{"formula": "ordered AlP0.75Sb0.25", "sg": "R3m", "case": "Zn atom occupying an Al lattice site (Zn_Al) (site 4 of 4), 1 in 16", "xc": "rVV10", "electronic DOS in a window of about ±0.4 eV centered on the Fermi energy [states/eV per atom]": 0.070}
{"formula": "IrPt", "sg": "R-3m", "xc": "DFT-PBEsol", "electronic DOS in a window of about ±0.4 eV centered on the Fermi energy [states/eV per atom]": 1.296}
{"formula": "ordered MoS1.5Se0.5", "sg": "C2/m", "case": "freestanding sheet, 3 layers", "xc": "DFT-r2SCAN", "remark": "doubtful", "EA [eV]": 4.09}
{"formula": "BFeNi", "sg": "Ima2", "case": "(010) slab, 5.0 Å film", "xc": "DFT-PBEsol", "electronic DOS in a window of about ±0.2 eV centered on the Fermi energy [states/eV per atom]": 0.855, "spin polarization around the Fermi energy [%]": -60.22, "largest local spin magnetic moment μ_spin [μ_B]": 2.492}
{"formula": "TaWGe2Si2", "sg": "Amm2", "case": "Ga substituting for Ge (next to 5 Si, 2 Ta and 3 W), 1 in 12", "xc": "DFT-PBEsol", "unit-cell parameter a [Å]": 4.645, "lattice constant b [Å]": 4.645, "unit-cell edge length c [Å]": 8.162, "average nearest-neighbor distance at the 10-coordinate dopant site [Å]": 2.703, "volume change per atom [%]": 0.103}
{"formula": "AlGa2In3N6", "sg": "Cm", "xc": "PBE+D3(BJ)", "volume per atom [Å³ per atom]": 13.5}
{"formula": "BiSb", "sg": "R3m", "case": "(11-20) slab, 4.5 Å film", "xc": "DFT-PBE", "γ_surf [J/m2]": 0.23}
{"formula": "InO6Sc2Y", "sg": "R3", "xc": "DFT-r2SCAN", "incompressibility [GPa]": 172}
{"formula": "In2N4ScY", "sg": "Cm", "case": "Pb atom occupying an In lattice site (Pb_In) (site 1 of 2), 25% Pb", "xc": "DFT-r2SCAN", "unit-cell parameter a [Å]": 11.12, "lattice constant b [Å]": 3.361, "unit-cell edge length c [Å]": 5.782, "average nearest-neighbor distance at the 6-coordinate dopant site [Å]": 2.468, "volume change per atom [%]": 3.408}
{"formula": "ordered Si0.5Ge0.5", "sg": "R-3m", "xc": "DFT (LDA)", "volume per atom [Å³ per atom]": 20.6}
{"formula": "1T-S2Ti", "sg": "P-3m1", "case": "neutral native S interstitial (S_i), under +1.5% of biaxial strain in the (0001) plane, 27-atom cell, S-rich", "xc": "MACE-MPA-0 (machine-learned potential)", "remark": "doubtful: it includes the strain energy of another functional's geometry", "formation energy E_f [eV]": 2.12}
{"formula": "Sn6SiGe3", "sg": "Pm", "xc": "PET-OMat-S (machine-learned potential)", "modulus of rigidity (Hill average) [GPa]": 26.20, "Hill-averaged Young's modulus [GPa]": 65.04, "maximum zone-centre phonon frequency ω_max of the modelled cell [cm^-1]": 338.9, "Sn3Ge2–Sn3Si2 mixing energy (Cm endmembers as reference) [meV per atom]": 2.201, "Hill-averaged Poisson ratio": 0.241, "H_V (empirical estimate) [GPa]": 3.956}